Computed values

Calculations on cleavage along a (111) plane decorated with F interstitials in cubic iridium (Fm-3m) (3.91 F per nm² or 1 per 4 primitive cells of the plane, neutral cell, cut between atomic planes 2.22 Å apart) with r2SCAN (remark: r2SCAN probably overstates the clean faces' magnetism) yield a rigid separation energy in the large-separation limit of 2.036 J/m^2.

With r2SCAN + transition-state theory, we obtain for H interstitial in amorphous Ga$_{2}$O$_{3}$ (180-atom sample no. 4) (remark: a learned potential made the glass; the activation energy is too high, to judge by measurements) a log₁₀ D$_{q}$ (cm² s⁻¹), q = +1, at 100 °C of -16.1, a log₁₀ D$_{q}$ (cm² s⁻¹), q = +1, at 200 °C of -13.1 and a log₁₀ D$_{q}$ (cm² s⁻¹), q = +1, at 300 °C of -11.2.

Calculations on the band of the Si-O stretch of OH bonded to Hf and Si (one mode per cell) at the reacting site before the step O-HfBr3* + NH3 → O-HfBr2(NH2)* + HBr (earlier: HfBr4 binds at O-H and loses Br as HBr) on α-cristobalite SiO2(101) with 4.9 single silanols per nm² (1.6 nm² cell) with r2SCAN+rVV10 (remark: not checked against measurements; less sure, as it couples to atoms that were held) yield an I$_{IR}$ per cell (E ⊥ surface) of 44 km/mol.

With RPBE//rev-vdW-DF2, we obtain for the reaction CH$_{4}$* → CH$_{3}$* + H* on Ru(10-15) precovered with 7.4 CH$_{3}$ per nm² (1.35 nm² cell) (remark: not checked against measurements) a reaction energy with each species adsorbed separately of 1.17 eV.